Calculated properties

TASK run on cubic spinel cadmium dichromium tetraoxide, FM ordering finished: largest local spin magnetic moment μ_spin = 2.936 μ_B
PBE+U run on CdCrBO4 (Ccc2) finished: largest local spin magnetic moment μ_spin = 2.920 μ_B
PBE+U run on barium copper chromium fluoride (BaCuCrF7) (C2) finished: largest local spin magnetic moment μ_spin = 2.900 μ_B
PBE+U run on lithium titanium vanadium oxide (LiTiV2O6) (Cm), biaxially strained by -1.6% in the (100) plane finished: largest local spin magnetic moment μ_spin = 1.503 μ_B
r2SCAN+rVV10 run on Rb2MnTe2 (Ibam) finished: largest local spin magnetic moment μ_spin = 4.337 μ_B
DFT (PBE) run on vanadium trichloride, ultrathin sheet (remark: not the ground state) finished: largest local spin magnetic moment μ_spin = 1.764 μ_B
DFT (PBEsol) run on MgMnOSe (Pm), -1% biaxial strain in the (010) plane finished: largest local spin magnetic moment μ_spin = 4.068 μ_B
PBE+D2 run on CuFeC2O6 (R-3), biaxially strained by -2.25% in the (0001) plane finished: largest local spin magnetic moment μ_spin = 3.673 μ_B
LAK run on holmium oxide telluride (P-3m1) finished: largest local spin magnetic moment μ_spin = 3.813 μ_B
DFT-LDA run on Sr2MnFeO6 (P4/mmm), +1.5% biaxial strain in the (001) plane finished: largest local spin magnetic moment μ_spin = 2.724 μ_B
PW91 run on lutetium iron oxide (LuFe2O4) (C2/m), biaxially strained by +1% in the (001) plane finished: largest local spin magnetic moment μ_spin = 3.642 μ_B
r2SCAN meta-GGA run on sodium nickel rhodium fluoride (NaNiRhF6) (P42nm) finished: largest local spin magnetic moment μ_spin = 1.760 μ_B